Calculated properties

Calculations on an O atom (bonded to 2 In and 2 Zn; 3.63 Å from the defect) (the lower in coupling of 2 such) at an O vacancy (charge 0; the missing O was bonded to 2 In and 2 Zn; nearest metals Zn at 1.7 Å, In at 1.8 Å, In at 2.0 Å, Zn at 2.4 Å and Zn at 3.1 Å) in amorphous multicomponent oxide with In, Ga and Zn cations in a mole ratio of 5:1:6 with HSE06 on r2SCAN geometries (remark: such values missed their lab check; a learned potential made the glass; the sign means little, as η is near 1) yield a nuclear quadrupole coupling constant C_Q of ¹⁷O of -2.26 MHz.
Calculations on SiH₃(NiPr₂) on TiN(111) with the next N layer replaced by a full layer of O (coverage 1.08 per nm², reacted: its Si on 1 O, rearranged, and in the adsorbate 1 Si-H bond opened and 1 N-H bond formed) with vdW-DF2 (remark: not checked against measurements; an idealized termination; other products may be lower) yield an adsorption energy of the reacted state relative to the gas-phase molecule (negative if exothermic) of -1.39 eV.
Calculations on the band of the antisymmetric Si-C stretch of CH3 bonded to Si (mixed with the rock of CH3 bonded to Si; one mode per cell) at the reacting site after the step SiMe3(NMe2) → SiMe3* + NMe2* on bare AlN(10-10) (0.9 nm² cell) with r2SCAN+rVV10 (remark: the product may have lower forms) yield an ω_harm of 706 cm⁻¹.
Calculations on the reaction AlCl3(py)* + pyridine(g) → AlCl3(py)2* (py = pyridine) at a top Al atom (originally bonded to 3 O) on bare alpha-Al₂O₃(0001) (1.37 nm² cell) with HSE06-D3(BJ)//r2SCAN+rVV10 (remark: not checked against measurements; a state may be metastable; crowded by its periodic images) yield a reaction energy of the ligand's uptake of -1.13 eV.
Calculations on [TiCl(H₂O)₅]²⁺ dissolved in water (octahedral, doublet) with ωB97M-V/SMD//B3LYP-D4 with no outer waters yield a WBI(Ti–Cl) of 0.85, a minimum titanium–water Wiberg bond index of 0.31 and a WBI_max(Ti–OH₂) of 0.40.
Calculations on an O atom (bonded to 1 Ga and 3 Zn; to 1 Ga and 2 Zn without the defect; 3.81 Å from the defect) at an O vacancy holding one H (charge +1; as H on metal; the missing O was bonded to 1 Ga and 3 Zn; nearest metals Ga at 1.7 Å, Zn at 2.1 Å, Zn at 2.1 Å, Zn at 2.3 Å and Ga at 3.0 Å) in amorphous multicomponent oxide with In, Ga and Zn cations in a mole ratio of 1:3:2 with r²SCAN (remark: not checked against measurements; a learned potential made the glass; without the cell's charged background, about 0.2 eV higher per unit of positive charge; with the core hole its sign may differ) yield an initial-state ΔBE(O 1s) vs. the O mean in the defect-free film of -0.10 eV and an initial-state O 1s core-level shift (CLS) from the same atom's binding energy in the pristine structure of 0.19 eV.
Calculations on the initial uptake of tetrakis(dimethylamido)hafnium after the inhibitor bis(dimethylamino)dimethylsilane (100 Pa; a full layer wherever it stays) on clean W(110) compared with amorphous Al₂O₃ with an OH density of 7.2 nm⁻² (precursor at 10 Pa) with transition-state theory on r2SCAN+rVV10 (no better than guessing on published processes) (remark: this method missed its lab check on sticking probabilities; first steps on ideal surfaces, not a film's selectivity; one patch of a glass that a learned potential made; the slab has a lower form; this approach missed its lab check on selectivity; uptake on W(110) may be too high) yield an orders of magnitude by which uptake on W(110) is faster than on Al₂O₃ at 150 °C of -11.0.
Calculations on the asymmetric 8.2° tilt grain boundary about [0001], (1 -2 1 0)/(3 -8 5 0) in hcp Ru with r²SCAN (remark: not checked against measurements; a lower structure may exist) yield an EGB of 1.46 J/m^2.
Calculations on self-trapped holes (a peroxide at charge +2) in amorphous In-Ga oxide (In:Ga = 1:1) (on atoms within a few Å of an O site at the top of the valence band, originally bonded to Ga at 1.85 Å, In at 2.06 Å, In at 2.16 Å, Fermi level at the conduction band minimum, against the perfect film) with HISS (remark: a learned potential made the glass; not checked against measurements, and a related check on crystals missed; a single hole may be bound too weakly; one site in one model) yield a formation energy in charge state +1 of 2.48 eV.
With r²SCAN, we obtain for the Σ9 (111)/(-1-15)[1-10] asymmetric tilt grain boundary in bcc Mo a minimum Mo-Mo distance of 2.47 Å.
With r2SCAN+rVV10, we obtain for the reaction O-H* + Hf(OiPr)4 → O-Hf(OiPr)3* + iPrOH (Hf(OiPr)4 = tetraisopropoxohafnium) at a full inhibitor layer of bis(dimethylamino)dimethylsilane (bound by SiMe2(NMe2)2 + H* → SiC4H12N* + C2H7N; 2.1 per nm²), less one molecule per cell, on amorphous SiO₂ with 4.1×10¹⁴ OH/cm² (1.45 nm² cell) (remark: an unconfirmed saddle; one patch of a glass that a learned potential made; the reference layer relaxed to a lower form; the slab has a lower form) a net Bader charge of the reacting H atom at the TS of 0.63 e and a net Bader charge of the reacting Hf atom at the TS of 2.65 e.
With ωB97M-V/SMD//B3LYP-D4, we obtain for the aqueous cleavage of the Si-N bond of Si(OH)3-NH2 (a cluster model of silicon nitride) by water (2 further explicit waters, in pure water, associative path) (remark: this method missed its lab check; ωB97M-V's Si-N barriers are far below those from measured etch rates) a gas-phase ΔEel part of the activation Gibbs energy at 25 °C of 12.0 kJ/mol, a continuum solvation contribution to the Gibbs energy of activation at 25 °C of -5.4 kJ/mol, a ΔZPVE term in ΔG‡ (25 °C) of 7.1 kJ/mol, a thermal enthalpy contribution to the Gibbs free energy of activation at 25 °C of -6.7 kJ/mol and a ΔG‡ − ΔH‡ at 25 °C (entropic term, −TΔS‡) of 53.3 kJ/mol.
With HSE06 ΔSCF on r2SCAN geometries, we obtain for an In atom (with a share of the trapped electrons; neighbours O at 2.20, 2.20, 2.21 and 2.29 Å; nearest metal Zn at 2.64 Å; 1.67 Å from the defect) at an O vacancy (charge 0; the missing O was bonded to 1 In, 1 Ga and 2 Zn; nearest metals In at 1.7 Å, Zn at 1.9 Å, Zn at 2.1 Å, Ga at 2.6 Å and In at 3.3 Å) in a-InGaZnO₄ (remark: not checked against measurements; a learned potential made the glass) an In 3d chemical shift in binding energy, referenced to the average of all In sites in the defect-free film of -0.80 eV.
Calculations on an isolated pair of neutral Ne and Zn atoms (lowest electronic state found, positive if the Zn end is positive) with scalar-relativistic r2SCAN yield a dipole moment with the atoms 0.45 Å apart of 2.24 D, a dipole moment with the atoms 0.5 Å apart of 2.68 D, a dipole moment with the atoms 0.6 Å apart of 1.75 D, a dipole moment with the atoms 0.7 Å apart of -2.18 D, a dipole moment with the atoms 0.8 Å apart of -3.61 D and a dipole moment with the atoms 0.9 Å apart of -4.02 D.
With B2GP-PLYP-D3(BJ)//ωB97X-D3(BJ), we obtain for the gas-phase dissociative ionization e⁻ + Fe(CO)2 → Fe(CO) + CO⁺ + 2 e⁻ (remark: not checked against measurements; spin-contaminated; a ground state's spin is unsure) a 0 K thermochemical threshold energy of 15.93 eV.
Calculations on gaseous TeO2⁺ (doublet, cation of: tellurium dioxide) with ωB97X-D3(BJ) yield a zero-point energy of 0.118 eV.